## an isolated pair of neutral Cd and La atoms, lowest electronic state found, head-on collision, by centre-of-mass energy
scalar-relativistic ωB97M-V results
remark: not checked against measurements
distance of closest approach (at 1 eV): 2.485 Å
distance of closest approach (at 3 eV): 2.231 Å
distance of closest approach (at 10 eV): 1.893 Å
distance of closest approach (at 30 eV): 1.572 Å
distance of closest approach (at 100 eV): 1.246 Å
distance of closest approach (at 300 eV): 0.990 Å

## P21/c monoclinic phase of Hf0.5Zr0.5O2 with Ga dopants at 6.25% of cation sites and charge-neutralizing O vacancies at 1.56% of sites, Hf15Zr15Ga2O63 SQS supercell, one configuration, matched to the polar phase's (111) plane at -1% biaxial strain, own lowest-energy orientation
r2SCAN+rVV10 results
remark: the monoclinic phase is strongly distorted
mean Bader charge of Ga: 1.99 e
mean Bader charge of Hf: 2.73 e
mean Bader charge of Zr: 2.69 e
mean Bader charge of O: -1.35 e

## cyclo-CH2CH2CH2CH2CH2/NiAl(110) (Al/Ni termination)
detailed balance with unit sticking on rev-vdW-DF2 results
remark: this method missed its lab check on binding energies
log10 of the desorption rate constant in s⁻¹ (200 °C): 11.7
log10 of the desorption rate constant in s⁻¹ (300 °C): 12.3
log10 of the desorption rate constant in s⁻¹ (400 °C): 12.7

## adsorbed Si2Cl6 on a fluorinated monoclinic HfO2 (-111) surface carrying 18.3 F atoms per nm², undissociated, 0.76 molecules/nm²
r2SCAN+rVV10 results
remark: not checked against measurements; the surface is metastable, as it has a lower form
adsorption energy (negative if bound): -0.56 eV

## the gas-phase protolysis TaBr5 + HCl → TaBr4Cl + HBr
PW6B95-D3(BJ)//ωB97X-D3(BJ) results
remark: the same calculation in ωB97M-V missed its lab check on transition metals' reaction enthalpies
reaction enthalpy at 298 K: -1.3 kJ/mol

## amorphous InGaZnO4 of low density (4.75 g/cm³), O atom (bonded to 2 In and 1 Ga; 3.21 Å from the defect) at an O vacancy (charge +2; the missing O was bonded to 2 In and 1 Ga; nearest metals Ga at 2.0 Å, In at 2.4 Å, Zn at 2.8 Å, Ga at 2.8 Å and In at 2.8 Å)
DFT (r2SCAN) results
remark: not checked against measurements; a learned potential made the glass; includes a lasting rearrangement of the glass; without the cell's charged background, about 0.2 eV higher per unit of positive charge; with the core hole its sign may differ
initial-state O 1s binding-energy shift (relative to its element's mean in the defect-free film): 0.02 eV
initial-state O 1s binding-energy shift (relative to the same atom without the defect): 0.32 eV

## regular network Hf-O bond near the interface of a-InGa3Zn2O8 with an a-HfO2 overlayer, 3.0 Å into the amorphous HfO2 from interface 1, total charge 0, reaction: Hf-O + H2 → Hf-H + H-O
RPBE results
remark: one path at one site in one model; the reactants have a lower arrangement; not checked against measurements
energy of the initial state relative to the neutral site alone and H2 in the gas: 1.71 eV

## Si44N62H26 model of a-SiN:H with 20% hydrogen content, one Ar atom
transition-state theory on r2SCAN+rVV10 results
remark: not checked against measurements; the glass is a bond-switching model; uncertain by an order of magnitude or more; a real film may be far more permeable
log10 of the permeability in mol/(m s Pa) (dilute gas, 25 °C, median over 5 cells): -68.6
log10 of the permeability in mol/(m s Pa) (dilute gas, 200 °C, median over 5 cells): -48.6
log10 of the permeability in mol/(m s Pa) (dilute gas, 400 °C, median over 5 cells): -38.4